Computed values

Within HISS, H-decorated O vacancy near the interface of amorphous HfO2 on amorphous InGaZn4O7 (at a depth of 1.8 Å in amorphous InGaZn4O7 from interface 1) (remark: one site in one model; a metastable level in HSE06; the glass itself may hold the carrier; the passivant doesn't stay bonded at the defect; includes a wider rearrangement of the stack; the same calculation in HSE06 missed its lab check) is found to have a (+2/+1) charge transition level above the a-InGaZn4O7 VBM of 3.12 eV. an O vacancy near the interface of amorphous Al2O3 on amorphous InGaZn4O7 (0.2 Å into the amorphous Al2O3 from interface 1, at a site bonded to 1 Al + 1 Ga + 2 Zn) was studied in TASK (remark: one site in one model; a metastable level in HSE06; a nearby site is lower; a lower state of another sort isn't counted; not converged with the cell's size; the same calculation in HSE06 missed its lab check), where its (+1/0) charge transition level above the a-InGaZn4O7 VBM equals 1.26 eV.